rev-vdW-DF2//r2SCAN+rVV10 gives the reaction [C6H5N]H* + SiH2(NEt2)2 → [C6H5N]SiH2(NEt2)* + HNEt2 (SiH2(NEt2)2 = bis(diethylamino)silane) at a full inhibitor layer of aniline (bound by aniline → C6H6N* + ½ H2; 2.6 per nm²) on bare Mo(110) (1.54 nm² cell) (remark: not checked against measurements) a reaction energy (from the separated reactants to the adsorbed products) of -0.14 eV and a reaction energy (from the separated reactants to the separated products) of 0.10 eV.
r2SCAN+rVV10 gives the reaction C2H2(g) → C2H2* (addition to dangling bonds; one C atom bonds to each site) at an atom of a step's edge and the lower terrace's nearest (bare C and bare Si) on otherwise H-covered 4H-SiC(0001) with bilayer steps (2.62 nm² cell) a zero-point correction to the reaction energy (from the separated reactants to the product) of 0.19 eV.
r2SCAN+rVV10 predicts that perovskite SrTiO3 with 1 W substituting for Ti and 1 Sr vacancy per 8 formula units (lowest arrangement found, stress-free, space group R3) (remark: not checked against measurements) has a mean bond length of Sr of 2.723 Å, a shortest bond of Sr of 2.581 Å, an effective coordination number of Sr of 11.4, a largest displacement of Sr from its ideal site of 0.14 Å, a mean bond length of Ti of 1.945 Å and a shortest bond of Ti of 1.859 Å.
TASK predicts that an O vacancy with added F near the interface of SiO2 on Si0.75Ge0.25(001) strained to Si (1.8 Å deep in a-SiO2, measured from interface 1) (remark: one site in one model; its depth differs with its charge; the same calculation in HSE06 missed its lab check) has a transition level above valence band of Si0.75Ge0.25 (+1/0) of 0.26 eV.
r2SCAN+rVV10 gives the reaction [C5H7O2]* + Mo(MeCp)(CO)2(NO) → [C5H7O2]Mo(MeCp)(CO)(NO)* + CO (Mo(MeCp)(CO)2(NO) = dicarbonyl(methylcyclopentadienyl)(nitrosyl)molybdenum) at a full inhibitor layer of acetylacetone (enol) (bound by Hacac + OH* → C5H7O2* + H2O; 3.6 per nm²) on amorphous Al2O3 with 7.2 OH per nm² (1.11 nm² cell) (remark: not checked against measurements; one patch of a glass that a learned potential made; the slab has a lower form) a reaction energy (from the separated reactants to the adsorbed products) of 0.82 eV and a reaction energy (from the separated reactants to the separated products) of 0.94 eV.
LAK on r2SCAN geometries predicts that an In atom (bonded to 4 O; to 6 O without the defect; 2.49 Å from the defect) at an O vacancy (charge +2; the missing O was bonded to 4 In; nearest metals In at 2.4 Å, In at 2.4 Å, In at 2.5 Å, In at 2.7 Å and Zn at 3.0 Å) in amorphous In-Zn oxide (In:Zn = 1:2) (remark: such values missed their lab check, which had only other elements; a learned potential made the glass; the structure isn't a minimum in HSE06) has a quadrupole coupling C_Q of ¹¹⁵In of -186 MHz.
DFT (r2SCAN) gives Re on Ta's site in θ-TaN (space group P-6m2) (remark: not checked against measurements) a relaxation volume of -2.2 Å³, a slope of the formation energy with tensile biaxial strain in the (001) plane of 67 meV/% and a slope of the formation energy with tensile strain under uniaxial stress along [100] of 24 meV/%.
RPBE//rev-vdW-DF2 predicts that Nb5B6 (niobium boride) (space group Cmmm) (remark: not checked against measurements) has a formation energy of -0.8 eV per atom.
transition-state theory on ωB97M-V//r2SCAN+rVV10 gives the reaction SiH4(g) + Cl* → H* + SiH3Cl(g) (exchange with a surface group; the two bonds swap partners) at a surface Si atom on chlorine-passivated silicon (001) surface with 2×1 periodicity (in-plane supercell area 2.36 nm²) (remark: not checked against measurements) a log10 of the rate of crossing the barrier in s⁻¹ (from the gas at 1 Torr, per free site, 400 °C) of -8.8, a log10 of the rate of crossing the barrier in s⁻¹ (from the gas at 1 Torr, per free site, 600 °C) of -6.0, a log10 of the rate of crossing the barrier in s⁻¹ (from the gas at 1 Torr, per free site, 800 °C) of -4.2 and a log10 of the rate of crossing the barrier in s⁻¹ (from the gas at 1 Torr, per free site, 1000 °C) of -3.0.
optB86b-vdW predicts that a 5-layer stack of BN in Ab Bc Ca Bc Ab stacking (site letters run upward through the stack, cations lowercase and anions uppercase) (remark: not checked against measurements) has a lattice constant (fixed at the lone layer's) of 2.510 Å, an interlayer binding energy (per interface) of 25.52 meV/Å², an electrostatic potential step (vacuum above minus below) of 0.0 mV and an out-of-plane 2D polarization (positive upward) of 0.000 pC/m.
optB88-vdW//rev-vdW-DF2 predicts that Si(CH3)3(OC(CF3)(CHC(CF3)(O))) on Ru(0001) (remark: the same calculation in rev-vdW-DF2 missed its lab check on binding energies) has a harmonic free energy of adsorption at 10 Pa (200 °C) of -1.24 eV, a harmonic free energy of adsorption at 10 Pa (300 °C) of -0.90 eV and a harmonic free energy of adsorption at 10 Pa (400 °C) of -0.56 eV.
rev-vdW-DF2//r2SCAN+rVV10 gives the reaction Ru(acac)3 → Ru(acac)2* + acac* (Ru(acac)3 = tris(acetylacetonato)ruthenium) on a-TiO2 (4.1 OH/nm²) (in-plane cell area 1.46 nm²) (remark: not checked against measurements; one patch of a glass that a learned potential made) a reaction energy (from the separated reactants to the adsorbed products) of -0.66 eV.